DFT results

cubic CdTe, Mo(Cd), net spin 2 μB at charge +2 and 3 μB at charge +1 by r2SCAN (remark: such energies were too low in their lab check) → Eem for electron capture at q = +2 (vertical, if radiative) 0.50 eV, vertical defect-to-conduction-band transition energy, initial charge +1 1.11 eV, vertical luminescence energy for valence-band hole capture, initial defect charge +1 0.06 eV, vertical photoionisation energy for hole release from charge state +2 0.67 eV
beta-Si3N4, H(i)-V(N) associate, on the N site with 3 Si neighbours at a mean 1.74 Å, net spin 0 μB at charge 0 and 1 μB at charge -1, in a metastable form at charge 0 by HSE06 (remark: one charge is never the lowest (negative U); such energies were too low in their lab check) → Eem for electron capture at q = 0 (vertical, if radiative) 0.47 eV, vertical defect-to-conduction-band transition energy, initial charge -1 3.35 eV, vertical luminescence energy for valence-band hole capture, initial defect charge -1 2.42 eV, vertical photoionisation energy for hole release from charge state 0 5.30 eV
β-Ga2O3 (space group C2/m), Sb on Ga's site, on the Ga site with 6 O neighbours at a mean 2.00 Å, net spin 1 μB at charge +1 and 0 μB at charge 0 by HISS (remark: one charge is never the lowest (negative U); such values missed their lab check) → Eem for electron capture at q = +1 (vertical, if radiative) 0.09 eV, vertical defect-to-conduction-band transition energy, initial charge 0 2.83 eV
baddeleyite (ZrO2), N(O), on the O site with 3 Zr neighbours at a mean 2.09 Å, net spin 1 μB at charge +4 and 0 μB at charge +3, in a metastable form at charge +3 by HSE06 (remark: it has rearranged away from the named sites; one charge is never the lowest (negative U); the host also self-traps holes; such energies were too low in their lab check) → vertical luminescence energy for valence-band hole capture, initial defect charge +3 0.10 eV, vertical photoionisation energy for hole release from charge state +4 3.62 eV